r2SCAN+U predicts that LiMnVO4 [Cmcm] has a 44 component of the elastic stiffness tensor in Voigt notation of 48.5 GPa, a 55 component of the elastic stiffness tensor in Voigt notation of 37.8 GPa and a 66 component of the elastic stiffness tensor in Voigt notation of 40.5 GPa.
r2SCAN predicts that AlBiO6Sr2 [I4/m] has a m_h (∥ ab) of 3.0 m_e and an effective hole mass along the crystallographic c axis of 1.0 m_e.
r2SCAN+rVV10 gives C2H5ClCuO4 [P2_1/c] a Cu magnetic moment of 0.68 μB and a Cl magnetic moment of 0.06 μB.
r2SCAN gives Fe3Sb8Zn [P2/m] a mean net atomic charge of Fe from Bader analysis of 0.09 e, a mean net atomic charge of Zn from Bader analysis of 0.27 e and a mean net atomic charge of Sb from Bader analysis of -0.07 e.